Simulation summary

* electron-attachment-induced NSi2H6 loss from gas-phase SiH2(NSi2H6) giving SiH2⁻: ωB97M-V//ωB97X-D3(BJ) (remark: not checked against measurements) thermodynamic threshold (T = 0 K) 2.62 eV
* adsorbed NH2 layer on N-terminated ε-phase TaN(10-11), surface cell area 1.12 nm²: rev-vdW-DF2 (remark: not checked against measurements; the surface itself rearranges; at best metastable in rev-vdW-DF2; a forced packing, past saturation) adlayer formation energy per adsorbate at 12.5/nm², with gaseous NH3 and H2 as reference states -0.62 eV
* (0001)-oriented α-Al2O3 with a bare surface, band of the rock of CH3 bonded to N (the 2nd highest in wavenumber of 3 such; one mode per cell) at the reacting site after the step SiMe3(NMe2) → SiMe3* + NMe2*, cell area 1.4 nm²: PBEsol (remark: not checked against measurements; the product may have lower forms) integrated IR absorption intensity per cell, polarised along the surface normal 2.7 km/mol
* rutile phase of TiO2, (110) film clamped to the lattice of WO2, space group Imma, the ideal rutile cell's axes a ≤ b: PBEsol (remark: not checked against measurements) lattice constant a 4.766 angstrom, lattice parameter b 4.766 angstrom, c 2.769 angstrom, cell volume divided by the number of formula units 31.40 Å^3, largest departure of a unit-cell angle from 90° 3.0 °
* the gas-phase ion-pair formation e⁻ + BiCl3 → BiCl2⁺ + Cl⁻ + e⁻: PBE0-D3(BJ)//ωB97X-D3(BJ) (remark: not checked against measurements) thermodynamic threshold (T = 0 K) 7.92 eV
* Al(acac)I2* → Al(acac)I* + I* on the Al/Co-terminated CoAl(110) surface, acac: acetylacetonate: harmonic transition-state theory on optB88-vdW//rev-vdW-DF2 (remark: the same calculation in rev-vdW-DF2 missed its lab check on barriers; the barrier may be far too high, as the path may not begin at the reactant's lowest pose) log₁₀ of the surface reaction probability per collision from the gas phase at 300 °C 0.0
* pristine (110) facet of Mo, ordered monolayer of the carboxylic acid C7H6O2 (R-COOH → RCOO* + ½ H2, R = phenyl), 4.09 × 10¹⁴ molecules/cm², 2 per cell: r²SCAN+rVV10 on rev-vdW-DF2 geometries (remark: this kind of calculation missed its lab check; such changes were mostly too negative; a carboxylate has bent over, and binds through its carbon too) coating-induced work function change -0.95 eV
* Mg substituting for Al at the 180° domain wall on (10-10) in wurtzite AlN, IDB* (zigzag), biaxial (0001) strain of +4%, defect charge state -1, areal density on the wall 1/(94 Å²): r²SCAN+rVV10 (remark: not checked against measurements; uncorrected for its images' field, which can attract the wall) Eb to the domain wall (positive if attractive) 0.137 eV, abs(ΔE) between the two domains 0.000 eV